## hexagonal CuEr₃S₇Sn (112̄0) in P6₃, Er termination above Er and 3 S
r²SCAN results
remark: 4f levels left out
computed gap at face: 1.37 eV

## triclinic F₂Ge₂O₃ (011̄) in P1̄, F (out of OF₂) termination above a half layer of Ge, OF (out of OF₂) and O
r²SCAN results
computed gap at face: 2.26 eV

## monoclinic InS₄Sb (001) in P2/m, 2 S termination above InSb
r2SCAN+rVV10 results
computed gap at face: 0.56 eV

## Ca3Fe3N5 in P-1, (100) surface, ending in N over Ca
r²SCAN results
computed gap at face: 0.66 eV

## monoclinic Ba₃P₃Sn (010) in P2₁/c, Ba termination above P
r2SCAN+rVV10 results
computed gap at face: 1.03 eV

## tetragonal Ca₂O₇Si₂Zn (101) in P4̄2₁m, O (out of 3 O) termination above Ca, 2 O (out of 3 O) and Si
r²SCAN results
computed gap at face: 4.21 eV

## hexagonal Li₈SiO₆ (octalithium silicate) in P6₃cm, (213̄0) surface, LiO (out of Li₂O) termination above LiO (out of Li₂O), Li (out of Li₂O), Li₃O₃, Li (out of Li₂O) and Li
r²SCAN results
computed gap at face: 3.00 eV

## monoclinic Ca₂LaO₆Ru (010) in Pc, O termination above O and CaO
r²SCAN results
computed gap at face: 1.35 eV